DFT results

When CuCo2Ti3 (space group P4/mmm) is calculated with EAM (force field), the minimum optical phonon frequency ω_min at the Γ point (imaginary modes negative) is 127.7 cm⁻¹.
We ran r2SCAN+SOC on the point defect Pb_Ag (13-fold site) in CuAg2 (space group P4/nmm) (sublattice concentration 1/16) and found that its average DOS within approximately ±0.4 eV of the Fermi level is 0.276 states/eV per atom.
When Hf2Ge (space group P-62m) is calculated with r2SCAN, the a-axis length is 7.342 Å and the lattice constant c is 3.743 Å.
When a sheet of CrAlSe3 (space group P21/m) (1 layer) is calculated with r2SCAN+rVV10, the magnetic moment per atom is 0.60 μ_B/atom.
When Sb substituting for Zn (4-fold site) in Zn2HfO4 (space group Imma) (1 in 8) is calculated with DD-PBE0, the computed highest occupied to lowest unoccupied eigenvalue gap is 1.489 eV, the net spin magnetization integrated over the cell is 1 μB and the highest spin moment of any atom is 0.509 μB.
We ran PBEsol on Co5NbTi4 (space group P4/mmm) (remark: doubtful) and found that its average DOS within approximately ±0.2 eV of the Fermi level is 0.947 states/eV per atom.
When Sn2In3PdCa3 (space group P-62m) is calculated with HSE06 (remark: doubtful: it includes the strain energy of another functional's geometry), the enthalpy of formation is -0.66 eV per atom.
We ran r2SCAN+D3(BJ)-ATM on Sr2Cu2ZnO2S2 (space group I4/mmm) and found that its V/N is 15.5 Å3/atom.